Calculated properties

With rev-vdW-DF2, we obtain for Ir(acac)(CO)2 on Ir(111) at a precoverage of 23.0 B per nm² (1.61 nm² cell, acac: acetylacetonate) (remark: the layer has a lower arrangement that the search missed; the search may have missed a lower arrangement of the layer) a net atoms-in-molecules (AIM) charge of the adsorbate of -1.03 e, a work function change upon adsorption, ΔΦ of -0.86 eV and a highest harmonic vibrational frequency of the adsorbate of 3066 cm-1.
Calculations on the reaction Al(NH2)2* + F* + NH3(g) → Al(NH2)3* + HF(g) at a top Al atom (originally bonded to 6 F) on six-coordinate site of α-AlF3(01-12) (1.92 nm^2 surface supercell) with ωB97M-V//r²SCAN+rVV10 (remark: not checked against measurements) yield a reaction energy of the ligand's uptake of 0.79 eV.
With r²SCAN, we obtain for mode I cleavage on (101) in Al2Cu (space group I4/mcm, No. 140) (crystal structure: C16) (remark: this method missed its lab check; leaves out plastic flow and lattice trapping) a critical mode-I stress intensity factor from the Griffith criterion of 0.60 MPa m^0.5.
With r²SCAN+rVV10, we obtain for one Cs adatom on free-standing monolayer h-BN with a four-atom hole (one N and its three neighbours) whose 6 rim atoms each carry one H (relaxed adsorption geometry) (remark: this method missed its lab check) an out-of-plane distance from the center plane of the sheet of 3.32 Å.
With TASK, we obtain for interstitial O near the interface of SiO2 on the polar faces of Al0.25Ga0.75N (2.4 Å into the Al0.25Ga0.75N from interface 2, the N face, (000-1), of Al0.25Ga0.75N against SiO2, bonded to 2 Al + 2 Ga at charge +2, bonded to 2 Al + 1 Ga at charge -2) (remark: one site in one model; shallow levels aren't counted; includes a wider rearrangement of the stack; the defect moves or rebonds away from this site) a thermodynamically stable charge state for E_F at the Al0.25Ga0.75N valence band maximum of 2 e and a stable charge state for the Fermi level at the Al0.25Ga0.75N conduction band minimum of -2 e.
Calculations on the Mn_i defect in TeZn (space group F-43m, No. 216) with DD-RSH-CAM (remark: a lower state may be missing; the guest may have taken a host atom's site; this method missed its lab check) yield a lowest value of q among the stable charge states of 0.00 e.
Calculations on an In atom (bonded to 6 O; 3.82 Å from the defect) at an O vacancy holding one H (charge -1; as H on metal; the missing O was bonded to 1 In and 2 Ga; nearest metals Ga at 1.7 Å, In at 1.9 Å, Ga at 2.1 Å, Ga at 3.1 Å and Ga at 3.6 Å) in amorphous In-Ga-O with In:Ga = 1:5 with HSE06 on r²SCAN geometries (remark: such values missed their lab check, which had only other elements; a learned potential made the glass; metals trap two of the electrons, and in HSE06 such forms are almost never as stable as charge +1; the sign means little, as η is near 1) yield a ¹¹⁵In NMR quadrupolar coupling parameter C_Q of -197 MHz.
Calculations on the Ni_Ga defect in hexagonal GaN (charge state -1, 2 unpaired electrons, free-carrier scattering neglected, defect concentration 1 × 10²⁰ cm⁻³) with r²SCAN + T-matrix and Boltzmann transport (remark: this method missed its lab check on dopants that give free carriers; the defect's scattering is probably a little low; leaves out scattering by the defect's spin or reorientation) yield an average phonon-defect scattering rate at 1 THz due to force-constant changes only of 0.19 ns⁻¹, an average phonon-defect scattering rate at 1.5 THz due to force-constant changes only of 1.1 ns⁻¹, an average phonon-defect scattering rate at 2 THz due to force-constant changes only of 4.3 ns⁻¹, an average phonon-defect scattering rate at 3 THz due to force-constant changes only of 45 ns⁻¹, an average phonon-defect scattering rate at 4 THz due to force-constant changes only of 65 ns⁻¹ and an average phonon-defect scattering rate at 6 THz due to force-constant changes only of 37 ns⁻¹.
Calculations on interstitial hydrogen near the SiO2/Si(001) heterointerface (depth of 0.6 Å in amorphous SiO2 from interface 1, 2 Si neighbor(s) in charge state +1, 1 Si neighbor(s) in charge state -1) with HISS (remark: one site in one model; a metastable level in HSE06; its rebonding leaves an atom further out short of a bond; the same calculation in HSE06 missed its lab check) yield a defect level (0/-1) above E_V of silicon of 1.10 eV.
Calculations on gaseous AlMe3(AsH3) (name: (arsine)trimethylaluminium) with G0W0@ωB97X-D3(BJ)//ωB97X-D3(BJ) (remark: not checked against measurements) yield a vertical ionization energy from occupied level 2 (counted from the HOMO, degenerate levels as one) of 10.6 eV, a vertical ionization energy from occupied level 3 (counted from the HOMO, degenerate levels as one) of 13.1 eV, a vertical ionization energy from occupied level 4 (counted from the HOMO, degenerate levels as one) of 13.2 eV, a vertical ionization energy from occupied level 5 (counted from the HOMO, degenerate levels as one) of 13.4 eV, a vertical ionization energy from occupied level 6 (counted from the HOMO, degenerate levels as one) of 13.6 eV and a vertical ionization energy from occupied level 7 (counted from the HOMO, degenerate levels as one) of 14.2 eV.
With GGA-PBEsol, we obtain for the tetragonal polymorph of Hf0.5Zr0.5O2 (P42/nmc) (polar-phase (011) in-plane lattice, ε_∥ = -1%, this phase in its lowest-energy epitaxial orientation, single quasirandom Hf16Zr16O64 supercell) (remark: the same calculation in r2SCAN+rVV10 missed its lab check) a relative energy (polar Pca2_1 film = 0) of 47.2 meV per formula unit.
With HSE06 on r²SCAN geometries, we obtain for an O atom (bonded to 2 In and 1 Zn; 3.61 Å from the defect) at an O vacancy with one H 2.6 Å away (charge -1; as H on metal; the missing O was bonded to 2 In and 1 Zn; the metals nearest to the vacant site are In at 1.5 Å, In at 1.9 Å, Zn at 3.3 Å, Zn at 3.4 Å and Zn at 3.5 Å) in low-density a-InGaZnO4 model with ρ = 5.53 g·cm⁻³ (remark: such values missed their lab check; a learned potential made the glass; the structure isn't a minimum in HSE06; metals trap two of the electrons, and in HSE06 such forms are almost never as stable as charge +1) a nuclear quadrupole coupling constant C_Q of ¹⁷O of 5.55 MHz.